First-principles data

DFT-PBEsol gives BaO2Zn (#63) (+2% biaxial strain in the (010) plane) an elastic strain energy of 5.950 meV per atom and an avg. in-plane stress (+ = tension) of 3.256 GPa.
PET-OMat-S (machine-learned potential) predicts that Ge2O8ScTa (#119) (remark: without LO-TO splitting) has a highest phonon wavenumber at q = 0 (without LO–TO splitting) of 879 1/cm.